| Compound | Symmetry | Functional | Result |
|---|---|---|---|
| Ag3Au4Ga | I4/mmm | r²SCAN | imaginary part of the interband dielectric function at 0.5 eV 83; imaginary part of the interband dielectric function at 0.75 eV 64; imaginary part of the interband dielectric function at 1 eV 44; imaginary part of the interband dielectric function at 1.25 eV 19; imaginary part of the interband dielectric function at 1.5 eV 11; imaginary part of the interband dielectric function at 2 eV 6.4 |
| La4Pd2Au5 | P2/m | r²SCAN | imaginary part of the interband dielectric function at 0.5 eV 68; imaginary part of the interband dielectric function at 0.75 eV 46; imaginary part of the interband dielectric function at 1 eV 30; imaginary part of the interband dielectric function at 1.25 eV 21; imaginary part of the interband dielectric function at 1.5 eV 16; imaginary part of the interband dielectric function at 2 eV 11 |
| Mg₈RuPt₂ | Immm | r²SCAN | imaginary part of the interband dielectric function at 3 eV 12; imaginary part of the interband dielectric function at 5 eV 4.6 |
| HfTi2Pd2 | I4/mmm | r²SCAN | imaginary part of the interband dielectric function at 3 eV 7.7; imaginary part of the interband dielectric function at 5 eV 11 |